compound, symmetry, case, functional, remark, E_vac − E_VBM [eV]
Ga2TeSe, -, sheet, r2SCAN+D3(BJ), doubtful, 5.37
WSSe, P-3m1, "sheet, 4 layers", HSE06, -, 5.57
Cd2PCl (11-20), P3m1, 4.3 Å film, PBE, -, 5.69
SnBiSbTe4, R3m, "sheet, 2 layers", rVV10, doubtful, 4.97